Simulation summary

SnGe3Si3C in Pm; GFN1-xTB (tight binding) (remark: doubtful: it includes the strain energy of another functional's geometry); mixing energy relative to Ge4Si3C and Sn4Si3C in the R3m structure -120.0 meV atom⁻¹